According to DFT-r2SCAN, CsZnScF6 (Imma, no. 74) has a calculated band gap of 5.6 eV. At the DFT-HSE06 level, RbTlCdCl6 (P312) shows a calculated band gap of 3.7 eV. At the r²SCAN+rVV10 level, Tl3Pu2VSe6 (C2/m, no. 12) shows a nearest neighbours (V–Se) of 2.68 Å, a nearest neighbours (Pu–Se) of 2.86 Å and a nearest neighbours (Tl–Se) of 3.24 Å. At the r²SCAN+rVV10 shifted to the HSE06 gap level, Ba2Ag2Te3 (C2/m, no. 12) shows a calculated onset above band gap of 0.25 eV, an onset of direct absorption at 10 per μm of 2.75 eV, a direct absorption at 589 nm of 0.20 per μm and an efficiency of an ideal solar cell 0.5 μm thick by direct absorption of 16.4 %.